{"formula": "ZnCd3O4", "sg": "Pmn21", "case": "Zn-site Hg (HgZn), site fraction 1/4", "xc": "HSE06", "remark": "doubtful: it includes the strain energy of another functional's geometry", "ΔE_sub [eV]": 2.94}
{"formula": "CuCo3LaC", "sg": "P6/mmm", "case": "C-site N (NC), site fraction 1/6", "xc": "r²SCAN", "ΔE_sub [eV]": -0.17}
{"formula": "Pd3Ge4", "sg": "R-3m", "case": "Cd substituting for Pd (next to 7 Ge and 1 Pd), 1 in 12", "xc": "r2SCAN+rVV10", "ΔE_sub [eV]": 1.72}
{"formula": "Mg9LaY2", "sg": "R-3m", "case": "Ba substituting for La, 1 in 4", "xc": "HSE06", "ΔE_sub [eV]": 0.20}
{"formula": "Au7In6Sn2", "sg": "R3", "case": "Zn substituting for In (11-fold site), 1 in 12", "xc": "MACE-MPA-0 (machine-learned potential)", "ΔE_sub [eV]": 0.03}
{"formula": "Sc5Si2Sb", "sg": "Fmmm", "case": "Zr substituting for Sc (4-fold site), 1 in 20", "xc": "r²SCAN", "ΔE_sub [eV]": 0.00}
{"formula": "alpha-PbO2-type SnO2", "sg": "Pbcn", "case": "P substituting for Sn, 1 in 8", "xc": "PET-OMat-S (machine-learned potential)", "ΔE_sub [eV]": 1.47}
{"formula": "rhombohedral barium bismuth oxide", "case": "Ba-site Ta (TaBa), site fraction 1/8", "xc": "r²SCAN", "ΔE_sub [eV]": -1.15}
{"formula": "lanthanum(III) tungstate (La2W3O12)", "sg": "C2/c", "case": "W-site Ru (RuW) (4-fold site), site fraction 1/6", "xc": "HSE06", "remark": "doubtful", "ΔE_sub [eV]": 6.37}
{"formula": "CuHfGe2", "sg": "P4/nmm", "case": "Hf-site Y (YHf), site fraction 1/8", "xc": "optPBE-vdW", "remark": "doubtful: it includes the strain energy of another functional's geometry", "ΔE_sub [eV]": -0.22}
{"formula": "wolframite-type ScTaO4", "sg": "P2/c", "case": "Lu substituting for Sc, 1 in 4", "xc": "PET-OMat-S+D3(BJ) (machine-learned potential)", "ΔE_sub [eV]": -0.56}
{"formula": "IrLaCaSr2", "sg": "P4/mmm", "case": "Ir-site Ni (NiIr), site fraction 1/6", "xc": "PET-OMat-S (machine-learned potential)", "ΔE_sub [eV]": 0.87}
{"formula": "Sn3Ge4SeTe6", "sg": "R3m", "case": "Se-site As (AsSe), site fraction 1/4", "xc": "HSE06", "remark": "doubtful: it includes the strain energy of another functional's geometry", "ΔE_sub [eV]": 0.89}
{"formula": "4H-ZnS", "sg": "P63mc", "case": "Ca substituting for Zn (site 2 of 2), 1 in 16", "xc": "r2SCAN+rVV10", "ΔE_sub [eV]": -1.51}
{"formula": "AlPtNb6", "sg": "Pm-3", "case": "Al-site Si (SiAl), site fraction 1/4", "xc": "r²SCAN", "ΔE_sub [eV]": -0.51}
{"formula": "Li4MoO5", "sg": "P-1", "case": "Br substituting for O (site 2 of 5), 1 in 20", "xc": "r²SCAN", "remark": "doubtful", "ΔE_sub [eV]": 3.49}
{"formula": "AlGa3Au4La2", "sg": "C222", "case": "Au-site Ag (AgAu) (site 2 of 3), site fraction 1/12", "xc": "TM", "remark": "doubtful: it includes the strain energy of another functional's geometry", "ΔE_sub [eV]": 0.55}
{"formula": "molybdic oxide-II", "case": "Mo-site Bi (BiMo), site fraction 1/8", "xc": "rVV10", "ΔE_sub [eV]": 7.68}
{"formula": "VMoS3Te", "sg": "P-6m2", "case": "Mo-site W (W_{Mo}) (next to 6 S), site fraction 1/6", "xc": "HSE06+D3(BJ)", "remark": "doubtful: it includes the strain energy of another functional's geometry", "ΔE_sub [eV]": 0.13}
{"formula": "LiSr3Ru2O9", "sg": "P-3", "case": "Ca substituting for Sr (site 1 of 2), 1 in 9", "xc": "PET-MAD-S 1.6 (machine-learned potential)", "remark": "doubtful: the cell's symmetry or starting geometry may have kept it from a lower structure", "ΔE_sub [eV]": 0.55}
{"formula": "tetragonal PbTiO3", "sg": "P4mm", "case": "Te substituting for Pb, 1 in 8", "xc": "r²SCAN", "ΔE_sub [eV]": 4.02}
{"formula": "Mo2WS5Te", "sg": "P3m1", "case": "Te-site Se (SeTe), site fraction 1/7", "xc": "rVV10", "ΔE_sub [eV]": -1.03}
{"formula": "PtSnHfS6", "case": "Pt-site Al (AlPt) in a sheet, site fraction 1/4", "xc": "N12", "remark": "doubtful: it includes the strain energy of another functional's geometry", "ΔE_sub [eV]": -0.59}
{"formula": "AgPt3", "sg": "I4/mmm", "case": "Ag-site Zn (ZnAg), site fraction 1/8", "xc": "HSE06", "ΔE_sub [eV]": -1.81}
{"formula": "Cu3Au-type Ni3Pt", "case": "Ni-site Au (AuNi), site fraction 1/24", "xc": "r2SCAN+rVV10", "ΔE_sub [eV]": 0.70}
{"formula": "Al3Sc5N8", "sg": "P-4", "case": "N-site P (PN) (next to 2 Al and 2 Sc), site fraction 1/16", "xc": "PBEsol", "ΔE_sub [eV]": 2.72}
{"formula": "Cu2ZnSnSe4", "sg": "I-42m", "case": "Li substituting for Sn, 1 in 4", "xc": "r2SCAN+rVV10", "ΔE_sub [eV]": -0.04}
{"formula": "In2PdHf", "sg": "P4/mmm", "case": "In-site Ga (GaIn), site fraction 1/16", "xc": "PET-OMAD-S (machine-learned potential)", "ΔE_sub [eV]": -0.20}
{"formula": "cinnabar-phase cadmium(II) telluride", "case": "Cd-site Au (AuCd), site fraction 1/12", "xc": "r²SCAN", "remark": "doubtful", "ΔE_sub [eV]": 1.43}
{"formula": "TiHf5N6", "sg": "P-6m2", "case": "Ti-site vanadium, site fraction 1/4", "xc": "r²SCAN", "ΔE_sub [eV]": 1.80}
{"formula": "O1-nickel(IV) oxide", "sg": "P-3m1", "case": "O-site Se (SeO), site fraction 1/18", "xc": "r2SCAN+rVV10", "ΔE_sub [eV]": 1.55}
{"formula": "rock-salt yttrium mononitride", "sg": "Fm-3m", "case": "Y-site Au (AuY), site fraction 1/16", "xc": "rVV10", "remark": "doubtful: it includes the strain energy of another functional's geometry", "ΔE_sub [eV]": 6.68}